Simulation summary

Within DFT-r2SCAN, tetragonal LaRh2In (P4/mmm) is found to have a Vzz(La) of 12.8 ×10²¹ V/m², an EFG asymmetry parameter η at the La site of 0.00, an unsigned quadrupole coupling constant (QCC) of La of 63.9 MHz, a maximum lanthanum nuclear quadrupole resonance (NQR) frequency of 13.7 MHz, a Vzz(Rh) of -5.58 ×10²¹ V/m² and an EFG asymmetry parameter η at the Rh site of 0.78.
RbZnBr3 (Cmc21) was studied in r2SCAN+rVV10, where its Vzz(Rb) equals 2.06 ×10²¹ V/m², its EFG asymmetry parameter η at the Rb site equals 0.09, its unsigned quadrupole coupling constant (QCC) of Rb equals 6.66 MHz, its maximum rubidium nuclear quadrupole resonance (NQR) frequency equals 3.33 MHz, its Vzz(Zn) equals -3.62 ×10²¹ V/m² and its EFG asymmetry parameter η at the Zn site equals 0.40.
Within r2SCAN+rVV10, La4Sb2PTe (P2/m) is found to have a Vzz(P) of -0.45 ×10²¹ V/m², an EFG asymmetry parameter η at the P site of 0.46, a Vzz(Te) of -2.64 ×10²¹ V/m² and an EFG asymmetry parameter η at the Te site of 0.10.
CsPb2MnCl8 (P-1) was studied in r2SCAN+U+rVV10, where its Vzz(Cs) equals -2.24 ×10²¹ V/m², its EFG asymmetry parameter η at the Cs site equals 0.96, its unsigned quadrupole coupling constant (QCC) of Cs equals 0.185 MHz, its maximum cesium nuclear quadrupole resonance (NQR) frequency equals 0.036 MHz, its Vzz(Pb) equals -11.8 ×10²¹ V/m² and its EFG asymmetry parameter η at the Pb site equals 0.72.
orthorhombic TmAlGe (Cmcm) was studied in DFT-r2SCAN, where its Vzz(Al) equals -2.15 ×10²¹ V/m², its EFG asymmetry parameter η at the Al site equals 0.27, its unsigned quadrupole coupling constant (QCC) of Al equals 7.62 MHz, its maximum aluminum nuclear quadrupole resonance (NQR) frequency equals 2.25 MHz, its Vzz(Ge) equals 5.97 ×10²¹ V/m² and its EFG asymmetry parameter η at the Ge site equals 0.29.
triclinic CuNi2AsO6 (P1) was studied in r2SCAN+U, where its Vzz(Cu) equals -22.7 ×10²¹ V/m², its EFG asymmetry parameter η at the Cu site equals 0.30, its unsigned quadrupole coupling constant (QCC) of Cu equals 121 MHz, its maximum copper nuclear quadrupole resonance (NQR) frequency equals 61.3 MHz, its Vzz(As) equals -1.66 ×10²¹ V/m² and its EFG asymmetry parameter η at the As site equals 0.33.
Within r2SCAN+rVV10, triclinic C13H13CuKN2O3S (P-1) is found to have a Vzz(K) of 2.53 ×10²¹ V/m², an EFG asymmetry parameter η at the K site of 0.96, an unsigned quadrupole coupling constant (QCC) of K of 3.69 MHz, a maximum potassium nuclear quadrupole resonance (NQR) frequency of 2.11 MHz, a Vzz(Cu) of -5.31 ×10²¹ V/m² and an EFG asymmetry parameter η at the Cu site of 0.79.
Within DFT-r2SCAN, orthorhombic Pt2Zn (Pnma) is found to have a Vzz(Zn) of -2.25 ×10²¹ V/m², an EFG asymmetry parameter η at the Zn site of 0.70, an unsigned quadrupole coupling constant (QCC) of Zn of 6.63 MHz and a maximum zinc nuclear quadrupole resonance (NQR) frequency of 1.84 MHz.